Calculated properties

- an O vacancy with added 2 H near the interface of Al2O3 on Al0.25Ga0.75N(0001), 0.8 Å into the amorphous Al2O3 from interface 1, the Ga face, (0001), of Al0.25Ga0.75N against Al2O3: HISS (remark: one site in one model; a metastable level in HSE06; the passivant doesn't stay bonded at the defect; includes a wider rearrangement of the stack; its depth differs with its charge; the same calculation in HSE06 missed its lab check) transition level above valence band of Al0.25Ga0.75N (+4/+3) 3.08 eV, transition level above valence band of Al0.25Ga0.75N (+3/+2) 1.27 eV
- Sb substituting for the Si of a Si dangling bond with three N back-bonds near the interface of Si3N4 on the polar faces of Al0.25Ga0.75N, 5.1 Å into amorphous Si3N4 from interface 2 (N face, (000-1), of Al0.25Ga0.75N): DFT (r2SCAN) (remark: one site in one model; one charge is only metastable; the glass itself may hold the carrier; its depth differs with its charge; the same calculation in HSE06 missed its lab check) transition level above valence band of Al0.25Ga0.75N (+1/0) 0.63 eV
- near-interface V_Ga for SiO2 on polar-face Al0.25Ga0.75N, 5.8 Å deep in Al0.25Ga0.75N, measured from interface 1 (metal-polar (0001) face of Al0.25Ga0.75N against SiO2), 4 N neighbours: hybrid DFT (HSE06) (remark: one site in one model; not converged with the cell's size; an unsure charge correction; this method missed its lab check) transition level above valence band of Al0.25Ga0.75N (-1/-2) 1.94 eV, transition level below conduction band of Al0.25Ga0.75N (-1/-2) 1.78 eV, transition level above valence band of amorphous SiO2 (-1/-2) 2.84 eV, transition level below conduction band of amorphous SiO2 (-1/-2) 4.64 eV, transition level above valence band of Al0.25Ga0.75N (-2/-3) 2.29 eV, transition level below conduction band of Al0.25Ga0.75N (-2/-3) 1.43 eV